MgPtIn (F-43m, no. 216)
functional: r2SCAN meta-GGA
remark: metallic, and in good metals electrons carry most of the heat
electronic thermal conductivity by Wiedemann Franz at 300 K: 110 W/(m K)
bulk over shear modulus: 3.80
longitudinal sound speed: 3.78 km/s
transverse sound speed: 1.67 km/s
mean sound speed: 1.88 km/s
Debye temperature: 203 K
minimum lattice thermal conductivity: 0.52 W/(m K)

YRu2Al2B (P4/mmm, no. 123)
functional: r2SCAN meta-GGA
remark: metallic, and in good metals electrons carry most of the heat
electronic thermal conductivity by Wiedemann Franz at 300 K: 28 W/(m K)
bulk over shear modulus: 1.54
longitudinal sound speed: 6.81 km/s
transverse sound speed: 4.01 km/s
mean sound speed: 4.45 km/s
Debye temperature: 528 K
minimum lattice thermal conductivity: 1.3 W/(m K)

CoGe2 (Pnnm)
functional: r2SCAN meta-GGA
remark: metallic, and in good metals electrons carry most of the heat
electronic thermal conductivity by Wiedemann Franz at 300 K: 25 W/(m K)
bulk over shear modulus: 1.81
longitudinal sound speed: 5.10 km/s
transverse sound speed: 2.88 km/s
mean sound speed: 3.20 km/s
Debye temperature: 383 K
minimum lattice thermal conductivity: 0.98 W/(m K)

Li3Hg (Fm-3m, no. 225)
functional: r2SCAN meta-GGA
remark: metallic, and in good metals electrons carry most of the heat
electronic thermal conductivity by Wiedemann Franz at 300 K: 36 W/(m K)
bulk over shear modulus: 3.16
longitudinal sound speed: 2.69 km/s
transverse sound speed: 1.27 km/s
mean sound speed: 1.43 km/s
Debye temperature: 164 K
minimum lattice thermal conductivity: 0.44 W/(m K)

PtTe (R-3m, no. 166)
functional: r2SCAN+rVV10
remark: metallic, and in good metals electrons carry most of the heat
electronic thermal conductivity by Wiedemann Franz at 300 K (r2SCAN): 55 W/(m K)
bulk over shear modulus: 5.84
longitudinal sound speed: 2.43 km/s
transverse sound speed: 0.91 km/s
mean sound speed: 1.03 km/s
Debye temperature: 106 K
minimum lattice thermal conductivity: 0.28 W/(m K)

L10 TaIr
functional: r2SCAN meta-GGA
remark: metallic, and in good metals electrons carry most of the heat
electronic thermal conductivity by Wiedemann Franz at 300 K (PBEsol): 52 W/(m K)
bulk over shear modulus: 2.55
longitudinal sound speed: 4.80 km/s
transverse sound speed: 2.44 km/s
mean sound speed: 2.73 km/s
Debye temperature: 324 K
minimum lattice thermal conductivity: 0.85 W/(m K)

HfTa2B6 (P6/mmm, no. 191)
functional: r2SCAN meta-GGA
remark: metallic, and in good metals electrons carry most of the heat
electronic thermal conductivity by Wiedemann Franz at 300 K (PBEsol): 98 W/(m K)
bulk over shear modulus: 1.32
longitudinal sound speed: 7.06 km/s
transverse sound speed: 4.33 km/s
mean sound speed: 4.78 km/s
Debye temperature: 676 K
minimum lattice thermal conductivity: 2.0 W/(m K)

CaCuAl6 (P4/mmm, no. 123)
functional: r2SCAN meta-GGA
remark: metallic, and in good metals electrons carry most of the heat
electronic thermal conductivity by Wiedemann Franz at 300 K: 62 W/(m K)
bulk over shear modulus: 1.50
longitudinal sound speed: 6.99 km/s
transverse sound speed: 4.16 km/s
mean sound speed: 4.60 km/s
Debye temperature: 516 K
minimum lattice thermal conductivity: 1.2 W/(m K)